| Crystal | Symmetry | Method | Remark | Result |
|---|---|---|---|---|
| strontium palladium telluride (SrPdTe) | I41md, no. 109 | vdW-DF2 | doubtful: the gap is so narrow that the bands may be crossed or inverted | calculated band gap 0.04 eV |
| Mg-Ga compound Mg2Ga | Pnma, no. 62 | mBEEF | doubtful: it includes the strain energy of another functional's geometry | relative energy vs. the P-62c polymorph 1.55 meV/atom |